Simulation summary

A pair of substitutional Al and Ti atoms on the Cu sublattice of Cu (Fm$\bar{3}$m, no. 225) (cell with 108 lattice sites, actual separation 4.41 Å, nominal site separation 4.37 Å, 2 mutual host neighbours) was studied in DFT-r2SCAN, where its V$_{rel}$(pair) − ΣV_rel(isolated defects) equals -0.1 Å^3, its largest displacement among the host lattice atoms equals 0.05 angstrom, its net Bader charge of aluminum equals 1.76 e, its nearest Al–Cu separation equals 2.53 angstrom, its off-center displacement of Al equals 0.02 angstrom and its net Bader charge of titanium equals 1.38 e.